1. fcc germanium, under 1.5 GPa: PBE (remark: doubtful: it includes the strain energy of another functional's geometry) relative enthalpy ΔH (vs. diamond structure) 285.9 meV atom⁻¹